Q: What does r2SCAN+rVV10 give for the band of the O-H stretch of weakly hydrogen-bonded OH bonded to Si (the lower in wavenumber of 2 such; 2 modes per cell) at the reacting site before the step O-H* + SiPh(OMe)3 → O-SiPh(OMe)2* + MeOH on α-cristobalite SiO2(101) surface with 4.9 single silanol groups per nm² (1.6 nm² per periodic cell) (remark: such values missed their lab check in r2SCAN+rVV10)?
A: The harmonic wavenumber (intensity-weighted mean) is 3697 cm-1 and the harmonic wavenumber with D in place of H is 2693 cm-1.

Q: What does RPBE at r2SCAN's lattice give for a B_Si-La_Hf pair in hafnium orthosilicate (HfSiO4) (I4_1/amd, no. 141) (charge 0, Cs symmetry, local vibrational mode: the 3rd highest of 3, in a phonon gap) (remark: its lab check passed, but had no case like this)?
A: The harmonic wavenumber is 707 cm-1.

Task: estimate the r2SCAN+rVV10 result for a gain peak (mostly the antisymmetric deformation of CH3 bonded to Si) in the infrared difference spectrum (after less before, reacting groups only, field normal to the surface, 20 cm-1 line width) of the step SiMe3(NMe2) → SiMe3* + NMe2* on clean (-111) surface of ZrO2 in the monoclinic phase (1.3 nm² per periodic cell) (remark: such values missed their lab check in r2SCAN+rVV10; the product may have lower forms).
Answer: harmonic wavenumber 1453 cm-1

Task: estimate the r2SCAN+rVV10 result for a gain peak (mostly the antisymmetric deformation of CH3 bonded to Si; the higher in wavenumber of 2 such) in the infrared difference spectrum (after less before, reacting groups only, field normal to the surface, 20 cm-1 line width) of the step S-H* + SiMe3(NMe2) → S-SiMe3* + HNMe2 on H2S-covered zinc-blende ZnS(110) (one molecule per topmost Zn, degree of dissociation into SH and H equal to 1/3) (1.2 nm² per periodic cell) (remark: the product may have lower forms).
Answer: harmonic wavenumber 1449 cm-1

Q: What does PBEsol give for the band of the antisymmetric deformation of CH3 bonded to two Rh (the lower in wavenumber of 2 such; one mode per cell) at the reacting site after the step AlMe3 → AlMe2* + Me* on bare Rh(111) (1.0 nm² cell) (remark: such values missed their lab check in r2SCAN+rVV10; the product may have lower forms)?
A: The harmonic wavenumber is 1160 cm-1.

Task: estimate the r2SCAN+rVV10 result for the band of the scissor of NH2 bonded to Al (mixed with the scissor of NH2 bonded to Hf; 4 modes per cell) at the reacting site before the step N-H* + N-Hf(NH2)3* → (N)2Hf(NH2)2* + NH3 (earlier: HfCl4 binds at N-H and loses Cl as HCl, then NH3 replaces the grafted group's Cl with NH2, releasing HCl (three times)) on AlN(10-10) surface with each top-layer Al capped by one NH2 and each top-layer N by one H (0.9 nm² per periodic cell).
Answer: harmonic wavenumber (intensity-weighted mean) 1563 cm-1 and harmonic wavenumber with D in place of H 1158 cm-1

Task: estimate the PBEsol result for the band of the rock of CH3 bonded to Al (the lower in wavenumber of 2 such; one mode per cell) at the reacting site after the step AlHMe2 → AlMe2* + H* on pristine Mo(110) (1.1 nm² per periodic cell) (remark: such values missed their lab check in r2SCAN+rVV10; the product may have lower forms).
Answer: harmonic wavenumber 593 cm-1

Q: What does r²SCAN give for N on O's site next to a vacancy of O in wurtzite ZnO (P63mc) (charge +2, Cs symmetry, local vibrational mode: the only one) (remark: its lab check passed, but had no case like this)?
A: The harmonic wavenumber is 665 cm-1 and the harmonic wavenumber (¹⁵N in place of ¹⁴N at the defect's N) is 646 cm-1.

Q: What does PBEsol at r2SCAN's lattice give for an Al_Sc-N_O pair in cubic scandia (Ia-3, no. 206) (charge +4, C1 symmetry, local vibrational mode: the 2nd highest of 6 found about its light atoms, an asymmetric O-N-O stretch) (remark: its lab check passed, but had no case like this)?
A: The harmonic wavenumber is 1071 cm-1.

Task: estimate the rev-vdW-DF2 result for the band of the symmetric Ir-N stretch of N bonded to two C and two Ir (mixed with the torsion of CH3 bonded to N; motion of the slab's own bonds; one mode per cell) at the reacting site after the step SiMe3* → SiMe2* + Me* (earlier: SiMe3(NMe2) dissociates at its bond to NMe2) on pristine Ir(111) (1.0 nm² per periodic cell) (remark: such values missed their lab check in r2SCAN+rVV10; the product may have lower forms).
Answer: harmonic wavenumber 306 cm-1

Task: estimate the PBEsol result for the band of the Al-O stretch of O bonded to Al and Mo (mixed with the antisymmetric Al-O stretch of O bonded to three Al; one mode per cell) at the reacting site after the step MoO2Cl2 → MoOCl2* + O* on pristine Al(111) (1.1 nm² per periodic cell) (remark: such values missed their lab check in r2SCAN+rVV10; the product may have lower forms).
Answer: harmonic wavenumber 610 cm-1

Q: What does RPBE at r2SCAN's lattice give for a F_O-H_i pair in α-quartz germania (P3_121, no. 152) (charge 0, C1 symmetry, local vibrational mode: the highest of 3, mainly a stretch of Ge-H)?
A: The harmonic wavenumber is 2294 cm-1.

Q: What does PBEsol give for the band of the O-H stretch of OH bonded to Si (8 modes per cell) at the reacting site before the step O-H* + HfCl4 → O-HfCl3* + HCl on OH-terminated Si(111) (one OH per surface Si atom) (1.2 nm² per periodic cell) (remark: an idealized termination)?
A: The harmonic wavenumber (intensity-weighted mean) is 3664 cm-1.

Task: estimate the rev-vdW-DF2 result for the band of the N-H stretch of weakly hydrogen-bonded NH bonded to Hf and Si (one mode per cell) at the reacting site before the step N-Hf(NH2)(NEtMe)2* + NH3 → N-Hf(NH2)2(NEtMe)* + HNEtMe (earlier: Hf(NEtMe)4 binds at N-H and loses NEtMe as HNEtMe, then NH3 replaces the grafted group's NEtMe with NH2, releasing HNEtMe) on β-Si3N4(0001) covered with NH2 (6.0 nm⁻²) and NH (6.0 nm⁻²) (1.5 nm² per periodic cell) (remark: such values missed their lab check in r2SCAN+rVV10).
Answer: harmonic wavenumber 3409 cm-1

Q: What does PBEsol at r2SCAN's lattice give for a S_As-V_Ga pair in zincblende gallium(III) arsenide (charge -2, C3v symmetry, local vibrational mode: the only one, 2-fold degenerate) (remark: may lie within the host's longitudinal optical band)?
A: The harmonic wavenumber (64-site cell, one k-point) is 289 cm-1.

Q: What does PBEsol give for the band of the antisymmetric Zn-O stretch of O bonded to Hf and two Zn (one mode per cell) at the reacting site before the step O-H* + O-HfCl3* → (O)2HfCl2* + HCl (earlier: HfCl4 binds at O-H and loses Cl as HCl) on amorphous InGaZnO4 with 6.9 OH per nm² (1.2 nm² cell) (remark: such values missed their lab check in r2SCAN+rVV10; one small patch, and a learned potential made the glass; less sure, as it couples to atoms that were held)?
A: The harmonic wavenumber is 441 cm-1.

Task: estimate the rev-vdW-DF2 result for the band of the antisymmetric W-O stretch of O bonded to three W (2 modes per cell) at the reacting site after the step MoO2Cl2 → MoOCl2* + O* on pristine W(110) (1.1 nm² per periodic cell) (remark: such values missed their lab check in r2SCAN+rVV10; the product may have lower forms).
Answer: harmonic wavenumber (intensity-weighted mean) 372 cm-1

Task: estimate the PBEsol at r2SCAN's lattice result for a Si_Ga-O_i pair in monoclinic gallium(III) oxide (charge -1, at a 4-fold site of Ga, C1 symmetry, local vibrational mode: the 2nd highest of 3) (remark: its lab check passed, but had no case like this; the structure may be metastable in r2SCAN).
Answer: harmonic wavenumber 841 cm-1

Task: estimate the r2SCAN+rVV10 result for the band of the Si-H stretch of SiH bonded to two Ge and Si (one mode per cell) at the reacting site after the step AsH3(g) → AsH2* + H* (at the two atoms of one dimer (bare Si and bare Si)) on bare Si0.25Ge0.75(001)-2×1 (2.5 nm² per periodic cell) (remark: the product may have lower forms).
Answer: harmonic wavenumber 2160 cm-1, anharmonic wavenumber (Morse estimate) 2080 cm-1 and harmonic wavenumber with D in place of H 1554 cm-1

Q: What does RPBE give for a P_Ge-Si_Ge pair in diamond-cubic germanium (at the measured lattice, charge +1, C3v symmetry, local vibrational mode: the 2nd highest of 3, 2-fold degenerate)?
A: The harmonic wavenumber (64-site cell, one k-point) is 385 cm-1.

Q: What does HSE06 at r2SCAN's lattice give for W on In's site next to interstitial O in bixbyite In2O3 (Ia-3) (charge +1, C1 symmetry, local vibrational mode: the 3rd highest of 5, mostly of atoms other than the defect's O) (remark: its lab check passed, but had no case like this)?
A: The harmonic wavenumber is 690 cm-1.

Q: What does r²SCAN give for interstitial H next to interstitial H in cubic Y2O3 (Ia-3) (charge 0, C1 symmetry, local vibrational mode: the 5th highest of 6, a bend or wag of H across its bond to O) (remark: the structure may be metastable in r2SCAN)?
A: The harmonic wavenumber is 928 cm-1 and the harmonic wavenumber (D in place of H at both of the defect's H) is 680 cm-1.

Task: estimate the PBEsol at r2SCAN's lattice result for As on N's site next to interstitial Be in wurtzite GaN (P63mc) (charge +2, Cs symmetry, local vibrational mode: the highest of 7) (remark: may lie within the host's longitudinal optical band).
Answer: harmonic wavenumber 751 cm-1

Q: What does PBEsol give for the band of the bend of OH bonded to two Hf (the lower in wavenumber of 2 such; 2 modes per cell) at the reacting site before the step O-H* + MoOCl4 → O-MoOCl3* + HCl on hydroxylated m-HfO2(-111) surface (OH coverage: 2.3 nm⁻² terminal, 2.3 nm⁻² bridging) (1.3 nm² per periodic cell) (remark: such values missed their lab check in r2SCAN+rVV10; other bonds also changed, which the equation doesn't show)?
A: The harmonic wavenumber (intensity-weighted mean) is 1015 cm-1.